Computed values

compound & space group & method & closest contact distance among atoms other than hydrogen [Å] \\
\hline
ordered Si$_{0.5}$Ge$_{0.5}$ & C2/c & DFT-PBEsol & 2.355 \\
ordered Si$_{0.75}$Ge$_{0.25}$ & Cc & DFT-PBEsol & 2.337 \\